Computed values

Calculations on Ca on Hf's site next to a vacancy of O in monoclinic HfO2 in P21/c (charge 0, on the O site with 3 Hf at 2.04 to 2.14 Å) with r2SCAN meta-GGA (remark: such values missed their lab check) yield an oxygen 1s initial-state chemical shift in binding energy, referenced to the perfect lattice, for the atom with the 2nd highest value among 3 distinct kinds lying 3.1 Å from the centre of the defect of 0.27 eV, an initial-state O 1s core-level binding-energy shift relative to the perfect crystal (single atom 3.1 Å from the defect center, highest value among 3 inequivalent sites at that distance) of 0.59 eV, an O 1s core-electron binding energy shift ΔCEBE referenced to defect-free bulk (initial-state model, mean of 2 atoms at a distance of 3.2 Å from the defect centre) of -0.48 eV, an O 1s EB(defective) − EB(pristine) in the initial-state picture for an atom 3.3 Å from the defect centre of 0.05 eV, an O 1s EB(defective) − EB(pristine) in the initial-state picture for an atom 4.1 Å from the defect centre of 0.06 eV and an O 1s EB(defective) − EB(pristine) in the initial-state picture for an atom 5.1 Å from the defect centre of 0.53 eV.
Calculations on La on Zr's site next to N on O's site in HfZrO4 in Pc (polar orthorhombic phase, Hf and Zr in alternate (001) planes, charge +2, on the O site with 2 Hf at 2.04 to 2.13 Å and 1 Zr at 2.17 Å) with r2SCAN meta-GGA (remark: such values missed their lab check) yield an initial-state chemical shift of the oxygen 1s binding energy, referenced to the perfect lattice, for the atom with the higher value of 2 distinct kinds lying 3.8 Å from the centre of the defect of 0.55 eV, an O 1s EB(defective) − EB(pristine) in the initial-state picture for an atom 4.1 Å from the defect centre of 0.15 eV, an O 1s EB(defective) − EB(pristine) in the initial-state picture for an atom 4.4 Å from the defect centre of 0.52 eV and an O 1s EB(defective) − EB(pristine) in the initial-state picture for an atom 4.6 Å from the defect centre of 0.54 eV.
With r2SCAN meta-GGA, we obtain for Y on Ge's site next to interstitial H in alpha-quartz GeO2 in P3121 (charge 0) (remark: such values missed their lab check) an O 1s EB(defective) − EB(pristine) in the initial-state picture for an atom 1.1 Å from the defect centre of 0.89 eV, an O 1s EB(defective) − EB(pristine) in the initial-state picture for an atom 2.2 Å from the defect centre of -1.37 eV, a Ge 2p EB(defective) − EB(pristine) in the initial-state picture for an atom 2.7 Å from the defect centre of 0.41 eV, an O 1s EB(defective) − EB(pristine) in the initial-state picture for an atom 2.8 Å from the defect centre of -1.41 eV, an initial-state ΔBE(O 1s) w.r.t. perfect crystal (one atom at r = 3.1 Å from defect center, 3rd highest value of 3 site types at this r) of -1.38 eV and an oxygen 1s initial-state chemical shift in binding energy, referenced to the perfect lattice, for the atom with the 2nd highest value among 3 distinct kinds lying 3.1 Å from the centre of the defect of 0.23 eV.
Calculations on the carbon-lanthanum pair (C_O–La_Zr) in monoclinic zirconium(IV) oxide in #14 (-1 charge state, on the oxygen site with 4 zirconium neighbors between 2.15 and 2.27 Å) with r2SCAN meta-GGA (remark: such values missed their lab check) yield an O 1s EB(defective) − EB(pristine) in the initial-state picture for an atom 3.2 Å from the defect centre of -0.58 eV, an initial-state O 1s BE shift vs. pristine bulk (one atom at 3.3 Å from the defect center, lower-valued of 2 distinct environments there) of -0.27 eV, an initial-state chemical shift of the oxygen 1s binding energy, referenced to the perfect lattice, for the atom with the higher value of 2 distinct kinds lying 3.3 Å from the centre of the defect of -0.16 eV, an O 1s EB(defective) − EB(pristine) in the initial-state picture for an atom 3.5 Å from the defect centre of -0.35 eV and an O 1s EB(defective) − EB(pristine) in the initial-state picture for an atom 3.6 Å from the defect centre of -0.42 eV.